HSEsol gives the (0001) surface of Ca2Mg4Zn (R-3m) (7.4 Å film) (remark: doubtful) a D(E) averaged from about 0.2 eV below to about 0.2 eV above E_F of 0.453 states/eV per atom.

GGA-PBEsol predicts that Gd substituting for Sr in Sr2SnO4 (P42/ncm) (1 in 8) has a cell parameter a of 5.839 angstrom, a unit-cell parameter c of 12.30 angstrom, an average of the 7 shortest interatomic distances from the doping site of 2.496 angstrom and a relative change in volume per atom of 1.277 %.

GGA-PBEsol gives PdAu2Sn2(001) surface (C2/c) (9.8 Å film) an E_surf of 0.9 J m⁻².

r²SCAN predicts that a V_Te^{×} center (site 1 of 6) in Cd2HgTe3 (Cm) (36-atom cell, from the pure elements) has a defect formation energy of 2.7 eV.

r²SCAN gives V2CGe(11-20) surface (R3m) (5.9 Å film) a ⟨d_NN⟩ of 2.083 angstrom, an extent of the slab's atomic coordinates along the surface normal of 4.534 angstrom and a minimum interatomic distance of 1.899 angstrom.

r²SCAN gives a neutral Te vacancy (next to 4 Cd) in Mg2Cd2ZnTe5 (I-4m2) (50-atom cell) a mean radial displacement of the defect's first coordination shell (positive outward) of -0.439 angstrom and a displacement d_max of the most displaced host atom of 0.852 angstrom.

HSE predicts that a V_As^{×} center (site 2 of 3) in GaAl6P4As3 (R3m) (42-atom cell) has a calculated widest DOS gap near the Fermi level E_F of 0.938 eV, a calculated highest occupied to lowest unoccupied eigenvalue gap of 0.000 eV and a largest single-site spin moment (m_max) of 0.070 μB.

PET-OMat-S (machine-learned potential) predicts that a S_As^{×} center in keutschite (AgCu2AsS4) (40-atom cell, from the pure elements) has a defect formation energy of 1.9 eV.

rVV10 predicts that a Sn_Ti^{×} center in TiSnSe2Te2 (P2/m) (24-atom cell) has a D(E) averaged from about 0.4 eV below to about 0.4 eV above E_F of 0.552 states/eV per atom.

HSE predicts that a neutral Sr vacancy in SrPdIn (P-6m2) (36-atom cell) has a D(E) averaged from about 0.4 eV below to about 0.4 eV above E_F of 0.507 states/eV per atom.

r²SCAN predicts that an Ir_Co center (site 2 of 3) in Co5Cu2Al7 (P4/mmm) (10% Ir) has a D(E) averaged from about 0.4 eV below to about 0.4 eV above E_F of 0.363 states/eV per atom.

HSE gives a neutral Te vacancy (site 2 of 3) in Mg2Cd3HgTe6 (P-4m2) (24-atom cell, from the pure elements) (remark: doubtful: it includes the strain energy of another functional's geometry) a defect formation energy of 3.1 eV.